DFT results

According to r2SCAN meta-GGA, tetragonal Ag2SrBaSe2F2 (P4mm) (at 300 K) has a frequency below which phonons contribute 50% of κ_L of 50 cm⁻¹ and a frequency below which phonons contribute 90% of κ_L of 246 cm⁻¹. At the r2SCAN meta-GGA level, triclinic Be8Na5RbO11 (P-1) (at 300 K) shows a frequency below which phonons contribute 50% of κ_L of 216 cm⁻¹ and a frequency below which phonons contribute 90% of κ_L of 585 cm⁻¹. At the r2SCAN meta-GGA level, orthorhombic VLa3PbO8 (Cmcm) (at 300 K) shows a frequency below which phonons contribute 50% of κ_L of 47 cm⁻¹ and a frequency below which phonons contribute 90% of κ_L of 316 cm⁻¹. At the r2SCAN meta-GGA level, orthorhombic Ti3O3N2 (Cmc2_1) (at 600 K) shows a frequency below which phonons contribute 50% of κ_L of 77 cm⁻¹ and a frequency below which phonons contribute 90% of κ_L of 299 cm⁻¹. At the r2SCAN meta-GGA level, MgSiTeO6 (P-31c) (at 600 K) shows a frequency below which phonons contribute 50% of κ_L of 98 cm⁻¹ and a frequency below which phonons contribute 90% of κ_L of 239 cm⁻¹. At the r2SCAN meta-GGA level, RbHoO2 (R-3m) (at 300 K) shows a frequency below which phonons contribute 50% of κ_L of 84 cm⁻¹ and a frequency below which phonons contribute 90% of κ_L of 156 cm⁻¹. According to r2SCAN meta-GGA, EuGa2Si2O8 (P-3) (at 600 K) has a frequency below which phonons contribute 50% of κ_L of 52 cm⁻¹ and a frequency below which phonons contribute 90% of κ_L of 204 cm⁻¹. At the r²SCAN+U level, orthorhombic AlCo2O4 (Imma) (at 600 K) shows a frequency below which phonons contribute 50% of κ_L of 110 cm⁻¹ and a frequency below which phonons contribute 90% of κ_L of 300 cm⁻¹. According to r2SCAN meta-GGA, ZnMnCrS4 (Imma) (at 600 K) has a frequency below which phonons contribute 50% of κ_L of 52 cm⁻¹ and a frequency below which phonons contribute 90% of κ_L of 140 cm⁻¹. At the r2SCAN meta-GGA level, Cu2ZnSiTe2S2 (Fmm2) (at 300 K) shows a frequency below which phonons contribute 50% of κ_L of 36 cm⁻¹ and a frequency below which phonons contribute 90% of κ_L of 57 cm⁻¹. At the r2SCAN meta-GGA level, trigonal ZnCa3Ge5O14 (P321) (at 300 K) shows a frequency below which phonons contribute 50% of κ_L of 69 cm⁻¹ and a frequency below which phonons contribute 90% of κ_L of 313 cm⁻¹. At the r²SCAN+U level, tetragonal RhFeMgO4 (P4_122) (at 300 K) shows a frequency below which phonons contribute 50% of κ_L of 71 cm⁻¹ and a frequency below which phonons contribute 90% of κ_L of 132 cm⁻¹. At the r2SCAN meta-GGA level, orthorhombic PtGeS (Pca2_1) (at 300 K) shows a frequency below which phonons contribute 50% of κ_L of 70 cm⁻¹ and a frequency below which phonons contribute 90% of κ_L of 107 cm⁻¹. At the r2SCAN meta-GGA level, Sm2ReO5 (P4/n) (at 300 K) shows a frequency below which phonons contribute 50% of κ_L of 48 cm⁻¹ and a frequency below which phonons contribute 90% of κ_L of 155 cm⁻¹. According to r²SCAN+U, ZnMnAsO6 (P-31c) (at 600 K) has a frequency below which phonons contribute 50% of κ_L of 80 cm⁻¹ and a frequency below which phonons contribute 90% of κ_L of 275 cm⁻¹. At the r2SCAN meta-GGA level, monoclinic SnCa2O2S2 (C2/m) (at 600 K) shows a frequency below which phonons contribute 50% of κ_L of 62 cm⁻¹ and a frequency below which phonons contribute 90% of κ_L of 269 cm⁻¹. According to r²SCAN+U, Ba2MnO4 (I4/mmm) (at 300 K) has a frequency below which phonons contribute 50% of κ_L of 70 cm⁻¹ and a frequency below which phonons contribute 90% of κ_L of 293 cm⁻¹. According to r²SCAN+rVV10, ScSiTe3 (P-31m) (at 600 K) has a frequency below which phonons contribute 50% of κ_L of 38 cm⁻¹ and a frequency below which phonons contribute 90% of κ_L of 70 cm⁻¹. According to r2SCAN meta-GGA, cubic Au3Tb3Sb4 (I-43d) (at 600 K) has a frequency below which phonons contribute 50% of κ_L of 24 cm⁻¹ and a frequency below which phonons contribute 90% of κ_L of 66 cm⁻¹. According to r2SCAN meta-GGA, trigonal In3Ni2 (P-3m1) (at 600 K) has a frequency below which phonons contribute 50% of κ_L of 57 cm⁻¹ and a frequency below which phonons contribute 90% of κ_L of 138 cm⁻¹. At the r2SCAN meta-GGA level, orthorhombic AlCdNaF6 (Pnma) (at 300 K) shows a frequency below which phonons contribute 50% of κ_L of 53 cm⁻¹ and a frequency below which phonons contribute 90% of κ_L of 460 cm⁻¹. At the r²SCAN+rVV10 level, MgMnSe2 (P-4m2) (at 300 K) shows a frequency below which phonons contribute 50% of κ_L of 39 cm⁻¹ and a frequency below which phonons contribute 90% of κ_L of 86 cm⁻¹. According to r2SCAN meta-GGA, orthorhombic AuRb3Ge4 (Pmmn) (at 300 K) has a frequency below which phonons contribute 50% of κ_L of 21 cm⁻¹ and a frequency below which phonons contribute 90% of κ_L of 54 cm⁻¹. At the r2SCAN meta-GGA level, half-Heusler SnNiTh (at 600 K) shows a frequency below which phonons contribute 50% of κ_L of 61 cm⁻¹ and a frequency below which phonons contribute 90% of κ_L of 106 cm⁻¹.